According to DFT (PBEsol), Ti4C2GeSn (P-6m2) has an average DOS within approximately ±0.4 eV of the Fermi level of 0.431 states/eV per atom.